First-principles data

We ran PBE+D3 on spinel Cr₂CdO₄ and found that its lattice constant a is 8.620 Å. Experiment gives it a = 8.567 Å (spinel).

When BaNd2ZnO5 (I4/mcm) is calculated with r2SCAN+D3, the lattice constant a is 6.747 Å and the lattice constant c is 11.520 Å. Experiment gives it a = 6.747, c = 11.537 Å.